First-principles data

L12 Ni₃In by DFT-r2SCAN -> density of states within about 0.4 eV of the Fermi level 0.741 states/eV per atom, spin polarisation near the Fermi level -52.22 %, largest spin moment on one atom 0.338 μB
TiNiAg (I4mm) by DFT-HSE06 -> density of states within about 0.4 eV of the Fermi level 0.286 states/eV per atom
SnGe₈C (Cm), Ge-site In (site 4 of 8), 1/24 substitution by DFT-HSE06 -> density of states within about 0.4 eV of the Fermi level 0.098 states/eV per atom
Nb₂MoCu (P4/mmm) by DFT-HSE06 -> density of states within about 0.4 eV of the Fermi level 0.611 states/eV per atom